{"compound": "near-interface Ga dangling bond (N3 backbonds) + OH, SiO2 on polar Al0.25Ga0.75N", "system": "site in Al0.25Ga0.75N, distance to interface 1 = 0.6 Å, Al0.25Ga0.75N(0001) metal face next to SiO2", "method": "r2SCAN meta-GGA", "remark": "one site in one model; one charge is only metastable; a lower structure may be missing; the passivant also bonds to other atoms; the same calculation in HSE06 missed its lab check", "energy of the +2/+1 transition level relative to the valence-band edge of Al0.25Ga0.75N [eV]": -0.47, "energy of the +2/0 transition level relative to the valence-band edge of Al0.25Ga0.75N [eV]": -0.54, "energy of the +1/0 transition level relative to the valence-band edge of Al0.25Ga0.75N [eV]": -0.61}
{"compound": "V_O + N near the Al2O3/Al0.25Ga0.75N(0001) interface", "system": "a-Al2O3/Al0.25Ga0.75N(0001) Ga-face, interface 1, 0.8 Å into the a-Al2O3", "method": "HISS", "remark": "one site in one model; the same calculation in HSE06 missed its lab check", "energy of the +2/+1 transition level relative to the valence-band edge of Al0.25Ga0.75N [eV]": 1.02, "energy of the +1/0 transition level relative to the valence-band edge of Al0.25Ga0.75N [eV]": 1.61, "energy of the 0/-1 transition level relative to the valence-band edge of Al0.25Ga0.75N [eV]": 3.00}
{"compound": "an N vacancy with added 2 H near the interface of Si3N4 on the polar faces of Al0.25Ga0.75N", "system": "1.4 Å into the Al0.25Ga0.75N from interface 1, the metal face, (0001), of Al0.25Ga0.75N against Si3N4", "method": "r2SCAN meta-GGA", "remark": "one site in one model; the passivant doesn't stay bonded at the defect; its depth differs with its charge; the same calculation in HSE06 missed its lab check", "energy of the +3/+1 transition level relative to the valence-band edge of Al0.25Ga0.75N [eV]": 1.55}